First-principles data

Crystal & Functional & Remark & Barrier height from the adsorbed reactant to the transition state [eV] & Apparent activation barrier, referenced to the gas-phase reactant [eV] \\
\hline
the reaction SiI2(CH3)2* → SiI(CH3)2* + I* on Cu(111) & r²SCAN+rVV10//rev-vdW-DF2 & the same calculation in rev-vdW-DF2 missed its lab check & 0.42 & -0.56 \\